Simulation summary

Compound; Space group; Case; Theory; Remark; Result
Bi2 Cr1 V1; P-3m1; +0.8% biaxial strain in the (0001) plane; DFT (PBE); -; "DOS within ~0.2 eV of EF 0.895 states/eV per atom; DOS spin polarization near EF 57.07 %; highest spin moment of any atom 3.004 Bohr magnetons"
CaF2-type PtGa2; -; -; PBE+SOC; -; "DOS within ~0.2 eV of EF 0.422 states/eV per atom; mean magnitude of the group velocity on the Fermi surface 9.382 10⁵ m/s"
Ta1 W1; P2/m; -; revPBE; -; DOS within ~0.2 eV of EF 0.773 states/eV per atom
hcp Al; -; +4.5% shear strain between [1-100] and [11-20]; DFT (PBE); doubtful: the differences between the cells may be largely numerical noise or rounding; "DOS within ~0.2 eV of EF 0.421 states/eV per atom; mean magnitude of the group velocity on the Fermi surface 14.77 10⁵ m/s"
C15 CaPd2; Fd-3m; at 8 GPa; revTPSS; -; DOS within ~0.2 eV of EF 0.565 states/eV per atom
K2Au3; Immm; -; DFT (PBEsol); -; DOS within ~0.2 eV of EF 0.208 states/eV per atom
θ-CuGa2; -; +3% biaxial strain in the (001) plane; DFT (PBEsol); -; "DOS within ~0.2 eV of EF 0.290 states/eV per atom; mean in-plane stress (negative in compression) 4.079 GPa"
Ga1 P3 Sb2; P-6m2; -; r²SCAN+rVV10; -; DOS within ~0.2 eV of EF 0.317 states/eV per atom
N2 Nb1 Zr1; P-6m2; +4.5% uniaxial strain along [11-20]; PW91; -; "DOS within ~0.2 eV of EF 0.444 states/eV per atom; mean magnitude of the group velocity on the Fermi surface 4.112 10⁵ m/s"
C4 Mo3 W1; Imm2; -; DFT (PBEsol); -; DOS within ~0.2 eV of EF 0.194 states/eV per atom
CuAl3; P4/mmm; -; SCAN; -; "DOS within ~0.2 eV of EF 0.323 states/eV per atom; mean magnitude of the group velocity on the Fermi surface 10.22 10⁵ m/s"
N5 Nb3 Ta1 V1; Cm; -; DFT (PBE); -; DOS within ~0.2 eV of EF 0.130 states/eV per atom
Nb1 Ni2 Zn1; P4/mmm; -; rSCAN; -; "DOS within ~0.2 eV of EF 0.531 states/eV per atom; mean magnitude of the group velocity on the Fermi surface 4.333 10⁵ m/s"
Ag1 Gd1 Ge1; P-62m; +1.6% biaxial strain in the (0001) plane; DFT-LDA; -; "DOS within ~0.2 eV of EF 0.200 states/eV per atom; DOS spin polarization near EF -20.76 %; highest spin moment of any atom 6.934 Bohr magnetons"
C2 Ta1 V1 W1; R3m; on the lattice of HfVWC2; RPBE; -; DOS within ~0.2 eV of EF 0.662 states/eV per atom
Al2 Cu1; C2/m; -; DFT (PBE); -; DOS within ~0.2 eV of EF 0.287 states/eV per atom
NaMoC3; Pm-3m; on the lattice of NaMoO3; r²SCAN+rVV10; doubtful; DOS within ~0.2 eV of EF 0.593 states/eV per atom
Mo1 S2 Se2 Ta1; P3m1; -; PBE+D3(BJ); -; DOS within ~0.2 eV of EF 0.432 states/eV per atom
Au3Ag3Sn2; Pmm2; -; DFT-LDA; doubtful; DOS within ~0.2 eV of EF 0.301 states/eV per atom
Ge1 Pb1; F-43m; -1.6% uniaxial strain along [111]; r²SCAN+rVV10; -; "DOS within ~0.2 eV of EF 0.137 states/eV per atom; strain-induced change in total energy 1.965 meV/atom; uniaxial stress (tension positive) -1.224 GPa"
Fe3 Ni5 Pt2; C2/m; +4.5% biaxial strain in the (001) plane, other dimensions held; DFT (PBE); -; "DOS within ~0.2 eV of EF 1.257 states/eV per atom; DOS spin polarization near EF -70.48 %; highest spin moment of any atom 2.977 Bohr magnetons; strain-induced change in total energy 57.40 meV/atom; mean in-plane stress (negative in compression) 14.98 GPa"
Al1 B1 N1 Sb1; R3m; -; revPBE+D3(BJ); -; DOS within ~0.2 eV of EF 0.150 states/eV per atom
δ-WN; P-6m2; -; r2SCAN meta-GGA; -; "DOS within ~0.2 eV of EF 0.494 states/eV per atom; mean magnitude of the group velocity on the Fermi surface 7.229 10⁵ m/s"
Ba2 Ir1 Mg1 O6; Fm-3m; at 5 GPa; DFT (PBE); not the ground state; "DOS within ~0.2 eV of EF 0.373 states/eV per atom; DOS spin polarization near EF 22.15 %; highest spin moment of any atom 1.252 Bohr magnetons"
S2 Se2 Sn1 W1; P3m1; -; r²SCAN+rVV10; -; DOS within ~0.2 eV of EF 0.135 states/eV per atom
SbGa2N2As; I-4m2; -; PBE+D3(BJ); -; DOS within ~0.2 eV of EF 0.293 states/eV per atom
Au1 Cu1 Ge2; Pmn21; -; RPBE; -; DOS within ~0.2 eV of EF 0.318 states/eV per atom
C3 Ge1 Si4; Amm2; -; DFT (PBE); -; DOS within ~0.2 eV of EF 0.104 states/eV per atom
Co1 Ir1 Ru1 Ta1; Pmmm; +1.6% uniaxial strain along [100]; r2SCAN meta-GGA; -; "DOS within ~0.2 eV of EF 0.781 states/eV per atom; mean magnitude of the group velocity on the Fermi surface 4.120 10⁵ m/s; strain-induced change in total energy 2.483 meV/atom; uniaxial stress (tension positive) 3.818 GPa"
Ag1 Ga1 O1 S1; P3m1; at 7.5 GPa; DFT (PBEsol); -; DOS within ~0.2 eV of EF 0.335 states/eV per atom
Hf1 N4 Sc3; Pm-3m; +3% uniaxial strain along [001], other dimensions held; RPBE; -; "DOS within ~0.2 eV of EF 0.155 states/eV per atom; strain-induced change in total energy 11.34 meV/atom; uniaxial stress (tension positive) 10.08 GPa"
Mo1 Nb1 S4; P-6m2; -0.75% uniaxial strain along [11-20]; GFN1-xTB (tight binding); -; "DOS within ~0.2 eV of EF 0.737 states/eV per atom; strain-induced change in total energy 0.300 meV/atom; uniaxial stress (tension positive) -0.887 GPa"